Computed values

[r2SCAN+rVV10] tetragonal InAuTe2 (space group I-42m, #121): shear modulus = 9 GPa, Young's modulus = 24 GPa